Simulation summary

We ran DFT-PBEsol on MgCd2ZnTe4 in Cm and found that its volume is 32 Å³ per atom. We ran PBE0 on Sn3MgO4 in R3m and found that its calculated band gap is 2.5 eV. When Al1 In2 O6 Sc1 in Cm ((010) in-plane biaxial strain of -1%) is calculated with DFT (LDA), the calculated band gap is 2.6 eV. We ran DFT-PBE on K4HgP2 in R-3m and found that its mean electron effective mass is 0.29 electron masses. We ran DFT-PBE on Ti2NbTa2C5 in R3m (-0.5% biaxial strain in the (10-10) plane) and found that its strain normal to the (10-10) plane is 0.279 %. We ran rev-vdW-DF2 on ordered Sn0.5Ge0.5S in Pmn21 (remark: doubtful) and found that its mean electron effective mass is 0.25 electron masses. We ran DFT-PBE on Cl3 K1 Na2 in Immm (remark: without LO-TO splitting) and found that its highest zone-center phonon frequency is 200 cm⁻¹. When PtNi3Al4 in R3 is calculated with PET-OMat-S (machine-learned potential), the formation energy is -0.7 eV per atom. When half-Heusler ErNiSb ((001) biaxial strain, ε_∥ = -2.25%, ε_⊥ = 0) is calculated with DFT (LDA) (remark: doubtful), the density of states within about 0.2 eV of the Fermi level is 3.870 states/eV per atom. When As1 Ga1 In1 Sb1 in Pmm2 is calculated with DFT-PBEsol, the volume is 28 Å³ per atom. We ran MACE-MPA-0 (machine-learned potential) on La2ZrN2S2 in P-6m2 (remark: without LO-TO splitting) and found that its highest zone-center phonon frequency is 316 cm⁻¹. When ordered Hf0.5Zr0.5O2 in P-4m2 is calculated with DFT-PBEsol, the static dielectric constant is 55. Experiment gives Hf0.5Zr0.5O2 (alloy, Pca21) a static permittivity of 33.66 (at 100 kHz, 12 nm ALD ferroelectric film between TiN electrodes, annealed at 500 °C, from butterfly-shaped voltage sweep, capacitance-voltage). We ran WC on Ag and found that its mean Fermi velocity is 14.13 10⁵ m/s. When O1 Sn1 in Pmn21 is calculated with DFT-r2SCAN, the calculated smallest direct gap is 2.330 eV. When O1 Sn1 (P4/nmm) is measured, the smallest direct gap is 2.27 eV. When As2 Se3 in C2/m ((100) biaxial strain, ε_∥ = +2%, ε_⊥ = 0) is calculated with PBE+D3(BJ), the mean distance to the nearest neighbour is 2.533 Å, the shortest distance from Se to its first shell of neighbours is 2.451 Å and the longest distance from Se to its first shell of neighbours is 3.050 Å. When Pb2 S1 Se2 Zn1 in I-4m2 (fixed Cd2ZnSSe2 cell) is calculated with PBEsol0, the calculated smallest direct gap is 1.246 eV. When Ba1 O6 Sr1 Ti2 in P4/mmm is calculated with PET-MAD-S 1.6 (machine-learned potential), the volume is 12 Å³ per atom. When C2 N4 Ti3 W3 in P3m1 is calculated with DFT (LDA), the volume is 10 Å³ per atom. When Cr1 N1 in I4/mmm (under uniaxial strain of -1% in the [001] direction) is calculated with DFT-PBEsol, the lattice constant a is 2.888 Å, the lattice constant c is 4.019 Å, the density is 6.540 g/cm³, the mean distance to the nearest neighbour is 2.009 Å, the shortest distance from Cr to its first shell of neighbours is 2.009 Å and the longest distance from Cr to its first shell of neighbours is 2.042 Å. Experimentally, unstrained Cr1 N1 (fcc, Fm-3m) has a density of 6.12 g/cm³. We ran DFT-PBEsol on Mo2 Se8 Ti1 W1 in P-6m2 (remark: doubtful: it includes the strain energy of another functional's geometry) and found that its formation energy is -0.7 eV per atom. When HfCrN2 in P-6m2 is calculated with DFT-PBE, the net magnetic moment is 0.5 μB per atom. When CaCo3Pt4O12 in Im-3 is calculated with PBE+U, the volume is 11 Å³ per atom. We ran rev-vdW-DF2 on S2 W1 in P63/mmc (fixed WSe2 cell) and found that its elastic constant C33 is 9.56 GPa, its elastic constant C44 is 8.52 GPa and its Poisson's ratio (Hill average) is 0.141. We ran DFT-PBE on fluorite-type PtSn2 and found that its density of states within about 0.2 eV of the Fermi level is 0.333 states/eV per atom and its mean Fermi velocity is 9.088 10⁵ m/s.